PBE0-D3(BJ)/SMD//B3LYP-D4 with no outer waters predicts that the aqueous conversion of [Ge(HO2)(OH)3(H2O)] (trigonal bipyramidal, singlet, ligand bound by 1 O, protonated at O) to [Ge(HO2)(OH)3] (tetrahedral, singlet, ligand bound by 1 O, protonated at O) (balanced by liquid water; ligand, in any protonation state: peroxide) (remark: not checked against measurements) has a Gibbs energy change under standard-state conditions at 25 °C of -22.0 kJ/mol.
r²SCAN-D4/SMD//B3LYP-D4 with no outer waters gives the aqueous conversion of [Co(HO2)(O2)(H2O)4] (octahedral, quintet, ligand bound by 2 O, protonated at O) to [Co(HO2)(O2)(H2O)3] (trigonal bipyramidal, quintet, ligand bound by 2 O, protonated at O) (balanced by liquid water; ligand, in any protonation state: peroxide) (remark: not checked against measurements; a ligand is largely a radical, so the oxidation state is only formal) a Gibbs energy change under standard-state conditions at 25 °C of 13.5 kJ/mol.
r²SCAN-D4/SMD//B3LYP-D4 with no outer waters gives the aqueous conversion of [WOCl2(OH)(H2O)2] (distorted octahedral, doublet) to [WOCl2(OH)(H2O)] (square pyramidal, doublet) (balanced with H2O(l)) (remark: not checked against measurements) a Gibbs energy change under standard-state conditions at 25 °C of 18.2 kJ/mol.
r²SCAN-D4/SMD//B3LYP-D4 with no outer waters gives the aqueous conversion of [Zn(HS)(H2O)4]⁺ (distorted trigonal bipyramidal, singlet) to [Zn(HS)(H2O)5]⁺ (octahedral, singlet) (balanced by liquid water; ligand, in any protonation state: sulfide) (remark: not checked against measurements) a Gibbs energy change under standard-state conditions at 25 °C of 8.3 kJ/mol.
ωB97M-V/SMD//B3LYP-D4 with no outer waters gives the aqueous conversion of [Si(C6H4NO2)(OH)4]⁻ (octahedral, singlet, ligand bound by 1 carboxyl O and 1 ring N) to [SiO(C6H4NO2)(OH)2]⁻ (tetrahedral, singlet, ligand bound by 1 carboxyl O) (balanced by liquid water; ligand, in any protonation state: picolinate) (remark: not checked against measurements) a Gibbs energy change under standard-state conditions at 25 °C of 4.5 kJ/mol.
ωB97M-V/SMD//B3LYP-D4 with 12 explicit outer waters and a learned potential's vibrations predicts that the aqueous conversion of [Sr(C2H3O2)(H2O)8]⁺ (capped square antiprismatic, singlet, ligand bound by 1 carboxyl O) to [Sr(C2H3O2)(H2O)6]⁺ (dodecahedral, singlet, ligand bound by 2 carboxyl O) (balanced by liquid water; ligand, in any protonation state: acetate) (remark: not checked against measurements; unsure by about 10 kJ/mol) has a Gibbs energy change under standard-state conditions at 25 °C of 16.0 kJ/mol.
PBE0-D3(BJ)/SMD//B3LYP-D4 with no outer waters gives the aqueous conversion of [Bi(C2H5O7P2)(OH)(H2O)4]⁻ (distorted pentagonal bipyramidal, singlet, ligand bound by 2 phosphoryl O, protonated at alcohol O and phosphoryl O) to [Bi(C2H4O7P2)(H2O)2]⁻ (square pyramidal, singlet, ligand bound by 1 alcohol O and 2 phosphoryl O, protonated at phosphoryl O) (balanced by liquid water; ligand, in any protonation state: 1-hydroxyethane-1,1-diphosphonate) (remark: not checked against measurements) a Gibbs energy change under standard-state conditions at 25 °C of -21.3 kJ/mol.
r²SCAN-D4/SMD//B3LYP-D4 with no outer waters predicts that the aqueous conversion of [Hf(HO2)(OH)3(H2O)2] (distorted pentagonal bipyramidal, singlet, ligand bound by 1 O and 1 OH, protonated at coordinated O) to [Hf(HO2)(OH)3(H2O)] (octahedral, singlet, ligand bound by 1 O and 1 OH, protonated at coordinated O) (balanced by liquid water; ligand, in any protonation state: peroxide) (remark: not checked against measurements) has a Gibbs energy change under standard-state conditions at 25 °C of 2.3 kJ/mol.
ωB97M-V/SMD//B3LYP-D4 with 12 explicit outer waters and a learned potential's vibrations predicts that the aqueous conversion of [MoCl2(OH)3(H2O)]⁻ (octahedral, triplet) to [MoCl2(OH)3]⁻ (trigonal bipyramidal, triplet) (balanced by liquid water) (remark: not checked against measurements; unsure by about 10 kJ/mol) has a Gibbs energy change under standard-state conditions at 25 °C of 15.0 kJ/mol.
PBE0-D3(BJ)/SMD//B3LYP-D4 with no outer waters predicts that the aqueous conversion of [Bi(C6H5N3)(OH)(H2O)6]²⁺ (distorted dodecahedral, singlet, ligand bound by 1 ring N, protonated at ring N) to [Bi(C6H5N3)(OH)(H2O)4]²⁺ (pentagonal pyramidal, singlet, ligand bound by 1 ring N, protonated at ring N) (balanced by liquid water; ligand, in any protonation state: benzotriazole) (remark: not checked against measurements) has a Gibbs energy change under standard-state conditions at 25 °C of -21.1 kJ/mol.
LC-ωPBE-D3(BJ)/SMD//B3LYP-D4 with no outer waters predicts that the aqueous conversion of [In(C2H6O2)(H2O)5]³⁺ (octahedral, singlet, ligand bound by 1 alcohol OH, protonated at alcohol O and coordinated alcohol O) to [In(C2H6O2)(H2O)7]³⁺ (square antiprismatic, singlet, ligand bound by 1 alcohol OH, protonated at alcohol O and coordinated alcohol O) (balanced by liquid water; ligand, in any protonation state: ethylene glycol) (remark: not checked against measurements) has a Gibbs energy change under standard-state conditions at 25 °C of 40.8 kJ/mol.
r²SCAN-D4/SMD//B3LYP-D4 with no outer waters gives the aqueous conversion of [MoO2F2(OH)2]³⁻ (distorted octahedral, doublet) to [MoO3F2]³⁻ (trigonal bipyramidal, doublet) (balanced with H2O(l)) (remark: not checked against measurements) a Gibbs energy change under standard-state conditions at 25 °C of 24.7 kJ/mol.
PBE0-D3(BJ)/SMD//B3LYP-D4 with no outer waters predicts that the aqueous conversion of [HfF2(OH)3(H2O)]⁻ (octahedral, singlet) to [HfF2(OH)3(H2O)2]⁻ (pentagonal bipyramidal, singlet) (balanced with H2O(l)) (remark: not checked against measurements) has a Gibbs energy change under standard-state conditions at 25 °C of 35.1 kJ/mol.
LC-ωPBE-D3(BJ)/SMD//B3LYP-D4 with no outer waters gives the aqueous conversion of C4H4O4 (singlet, protonated at carboxyl O ×2) to C4H4O4 (singlet, closed by a hydrogen bond from an acidic OH to another of its oxygens, protonated at carboxyl O ×2) (ligand, in any protonation state: maleate) (remark: not checked against measurements) a Gibbs energy change under standard-state conditions at 25 °C of 2.5 kJ/mol.
LC-ωPBE-D3(BJ)/SMD//B3LYP-D4 with no outer waters predicts that the aqueous conversion of [WO2(HPO4)(OH)(H2O)2]⁻ (distorted octahedral, singlet, ligand bound by 1 phosphoryl O, protonated at phosphoryl O) to [WO2(HPO4)(OH)(H2O)]⁻ (octahedral, singlet, ligand bound by 2 phosphoryl O, protonated at phosphoryl O) (balanced by liquid water; ligand, in any protonation state: phosphate) (remark: not checked against measurements) has a Gibbs energy change under standard-state conditions at 25 °C of -7.9 kJ/mol.
ωB97M-V/SMD//B3LYP-D4 with 12 explicit outer waters and a learned potential's vibrations predicts that the aqueous conversion of [Ti(C6H4O2)(OH)3(H2O)]⁻ (octahedral, singlet, ligand bound by 2 phenolic O) to [Ti(C6H4O2)(OH)3]⁻ (trigonal bipyramidal, singlet, ligand bound by 2 phenolic O) (balanced by liquid water; ligand, in any protonation state: catecholate) (remark: not checked against measurements; unsure by about 10 kJ/mol) has a Gibbs energy change under standard-state conditions at 25 °C of 27.0 kJ/mol.
r²SCAN-D4/SMD//B3LYP-D4 with no outer waters predicts that the aqueous conversion of [Zn(C3H4N2)2(H2O)4]²⁺ (octahedral, singlet, ligand bound by 2 ring N, protonated at ring N ×2) to [Zn(C3H4N2)2(H2O)3]²⁺ (trigonal bipyramidal, singlet, ligand bound by 2 ring N, protonated at ring N ×2) (balanced by liquid water; ligand, in any protonation state: imidazole) (remark: not checked against measurements) has a Gibbs energy change under standard-state conditions at 25 °C of -3.1 kJ/mol.
r²SCAN-D4/SMD//B3LYP-D4 with no outer waters predicts that the aqueous conversion of [Ru(NH3)(H2O)5]⁴⁺ (octahedral, triplet) to [Ru(NH3)(H2O)6]⁴⁺ (capped octahedral, singlet) (balanced by liquid water) (remark: not checked against measurements) has a Gibbs energy change under standard-state conditions at 25 °C of 51.7 kJ/mol.
ωB97M-V/SMD//B3LYP-D4 with no outer waters predicts that the aqueous conversion of [VO(H2O2)(O2)(H2O)3]⁺ (distorted pentagonal bipyramidal, singlet, ligand bound by 2 O and 1 OH, protonated at O and coordinated O) to [VO(H2O2)(O2)(H2O)2]⁺ (pentagonal pyramidal, singlet, ligand bound by 2 O and 1 OH, protonated at O and coordinated O) (balanced by liquid water; ligand, in any protonation state: peroxide) (remark: not checked against measurements) has a Gibbs energy change under standard-state conditions at 25 °C of 10.0 kJ/mol.
ωB97M-V/SMD//B3LYP-D4 with 12 explicit outer waters and a learned potential's vibrations predicts that the aqueous conversion of [Ni(C2H6O2)(H2O)4]²⁺ (octahedral, triplet, ligand bound by 2 alcohol OH, protonated at coordinated alcohol O ×2) to [Ni(C2H6O2)(H2O)5]²⁺ (octahedral, triplet, ligand bound by 1 alcohol OH, protonated at alcohol O and coordinated alcohol O) (balanced by liquid water; ligand, in any protonation state: ethylene glycol) (remark: not checked against measurements; unsure by about 10 kJ/mol) has a Gibbs energy change under standard-state conditions at 25 °C of 8.0 kJ/mol.
LC-ωPBE-D3(BJ)/SMD//B3LYP-D4 with no outer waters gives the aqueous conversion of [NbO(OH)(H2O)4]²⁺ (distorted octahedral, singlet) to [Nb(OH)3(H2O)3]²⁺ (octahedral, singlet) (balanced with H2O(l)) (remark: not checked against measurements) a Gibbs energy change under standard-state conditions at 25 °C of 7.0 kJ/mol.
PBE0-D3(BJ)/SMD//B3LYP-D4 with no outer waters gives the aqueous conversion of [Cu(CH4N2O)(H2O)5]²⁺ (octahedral, doublet, ligand bound by 1 carbonyl O) to [Cu(CH4N2O)(H2O)4]²⁺ (square pyramidal, doublet, ligand bound by 1 carbonyl O) (balanced by liquid water; ligand, in any protonation state: urea) (remark: not checked against measurements) a Gibbs energy change under standard-state conditions at 25 °C of 4.8 kJ/mol.
ωB97M-V/SMD//B3LYP-D4 with no outer waters gives the aqueous conversion of [CoI(H2O)5]⁺ (octahedral, quartet) to [CoI(H2O)4]⁺ (trigonal bipyramidal, quartet) (balanced by liquid water) (remark: not checked against measurements) a Gibbs energy change under standard-state conditions at 25 °C of 14.1 kJ/mol.
r²SCAN-D4/SMD//B3LYP-D4 with no outer waters gives the aqueous conversion of [Co(S2O3)(H2O)5] (octahedral, quartet, ligand bound by 1 S) to [Co(S2O3)(H2O)3] (trigonal bipyramidal, quartet, ligand bound by 1 S and 1 sulfuryl O) (balanced by liquid water; ligand, in any protonation state: thiosulfate) (remark: not checked against measurements) a Gibbs energy change under standard-state conditions at 25 °C of 7.9 kJ/mol.